Calculated properties

monoclinic HfO$_{2}$ in No. 14, Zr at the Hf position (ZrHf), overall spin moment 0 μB when the defect charge is 0, 1 μB when it is -1 by HSE06 hybrid DFT -> ε(0/-1) − E$_{v}$ 5.60 eV, E$_{c}$ − ε(0/-1) 0.12 eV
bixbyite In$_{2}$O$_{3}$, Al at the In position next to N at the O position (AlIn–NO), minimum-energy configuration at every charge state by HSE06 hybrid DFT (remark: not checked against measurements) -> ε(+2/+1) − E$_{v}$ 1.90 eV, pressure coefficient of ε(+2/+1) − E$_{V}$ -44 meV/GPa, shift per unit pressure of the (+2/+1) trap depth measured from the conduction band edge, E$_{C}$ − E$_{T}$ 81 meV/GPa